Br2Ca2S (space group R-3m)
functional: r²SCAN+rVV10
conduction-band density-of-states effective mass: 4.0 m_0
effective conduction band density of states (300 K): 2e+20 cm⁻³
energy separation between the two lowest conduction bands: 1.61 eV
effective mass of holes: 1.2 m_0
valence-band density-of-states effective mass: 1.4 m_0
N_V (300 K): 4.3e+19 cm⁻³

AsCs4K2Sb (space group P-6m2)
functional: r²SCAN+rVV10
5p orbital population per Cs atom (occupied states): 6.0
cesium 5p band centre (filled states only, valence band top at zero): -9.89 eV
3p orbital population per K atom (occupied states): 6.0
potassium 3p band centre (filled states only, valence band top at zero): -14.94 eV
5s orbital population per Sb atom (occupied states): 1.8
antimony 5s band centre (filled states only, valence band top at zero): -7.24 eV

C15H10O3 (space group Cc)
functional: r²SCAN+rVV10
conduction-band density-of-states effective mass: 7.5 m_0
effective conduction band density of states (300 K): 5.1e+20 cm⁻³
energy separation between the two lowest conduction bands: 0.00 eV
effective mass of holes: 6.0 m_0
valence-band density-of-states effective mass: 6.4 m_0
N_V (300 K): 4.1e+20 cm⁻³

GeLa2P3Rh4 (space group P-4m2)
functional: r²SCAN
magnetization: 0.047 T
degree of spin polarisation at the Fermi energy: 24 %

yttrium hafnium oxide Y2HfO5 (space group Pnma)
functional: r²SCAN
C44: 87.0 GPa
C55: 70.0 GPa
C66: 85.6 GPa

Rb2NaTlCl6 (space group P21/c)
functional: r²SCAN+rVV10
formation enthalpy: -1.78 eV atom⁻¹

Cd2As3I (space group C2/c)
functional: r²SCAN+rVV10
C46: -4.9 GPa

RbThS2F (space group P21/m)
functional: r²SCAN+rVV10
energy above the hull (EAH): 45 meV per atom
cohesive energy E_c: 5.46 eV atom⁻¹
theoretical density: 4.67 g/cc
formation energy per atom including spin-orbit coupling: -2.612 eV atom⁻¹

intermetallic Zr2AuAl2 (space group P4/mbm)
functional: r²SCAN
DOS at the Fermi level: 0.27 per eV per atom

cesium magnesium manganese bromide Cs2MgMnBr6 (space group R-3m)
functional: HSE
calculated bandgap energy: 4.21 eV

C10H12I8N2Te (space group C2/c)
functional: r²SCAN+rVV10
V_zz at the N nucleus: -1.74 ×10²¹ V/m²
asymmetry parameter of the electric field gradient at N: 0.79
N quadrupolar coupling magnitude: 0.858 MHz
highest nuclear quadrupole resonance frequency of nitrogen: 0.814 MHz
V_zz at the Te nucleus: 2.18 ×10²¹ V/m²
asymmetry parameter of the electric field gradient at Te: 0.90

CsHgScCl6 (space group P312)
functional: r²SCAN+rVV10
ab-plane hole mass: 6.6 m_0
c-axis hole mass m_h,c: 20 m_0

intermetallic Ag3GaAl3 (space group P6_3/m)
functional: r²SCAN
V_zz at the Al nucleus: 0.84 ×10²¹ V/m²
asymmetry parameter of the electric field gradient at Al: 0.31
Al quadrupolar coupling magnitude: 2.97 MHz
highest nuclear quadrupole resonance frequency of aluminum: 0.875 MHz

CuFeIn2Ir2Ti2 (space group P-4m2)
functional: r²SCAN
3d orbital population per Cu atom (occupied states): 9.7
centroid of the occupied Cu 3d PDOS (E_F = 0): -3.34 eV
5s orbital population per In atom (occupied states): 1.2
centroid of the occupied In 5s PDOS (E_F = 0): -7.02 eV
5p orbital population per In atom (occupied states): 2.6
centroid of the occupied In 5p PDOS (E_F = 0): -3.66 eV

intermetallic Y4Pt5Cu (space group C2/m)
functional: r²SCAN
formation enthalpy: -1.17 eV atom⁻¹

Fe4Ni7Rh (space group P-1)
functional: r²SCAN
V_zz at the Rh nucleus: -1.69 ×10²¹ V/m²
asymmetry parameter of the electric field gradient at Rh: 0.95